Simulation summary

Ga<sub>2</sub>Li<sub>2</sub>S<sub>2</sub>SeTe [P1] / PET-OMat-S (machine-learned potential) / formation energy referenced to the Cc phases of LiGaSTe and LiGaSSe 5.016 meV per atom